First-principles data

AsRuO3 (No. 160), (0001) biaxial strain, ε = +1.6% by PET-MAD-S 1.6 (machine-learned potential) -> mean atomic volume 13 Å^3/atom
ordered Ga0.5Al0.5N (No. 156), (0001) biaxial strain, ε = +1% by DFT (PBE) -> mean atomic volume 11 Å^3/atom